Task: estimate the PBEsol on r2SCAN+rVV10 geometries result for a freestanding (110)-oriented film of rocksalt ZnO (Fm-3m, 10 cation layers thick) (2×2 in-plane cell, uptake of 3 H<sub>2</sub>O per face per 51 Å²) (remark: not checked against measurements; sensitive to the arrangement of H).
Answer: absolute value of the vacuum-level discontinuity across the film 0.00 eV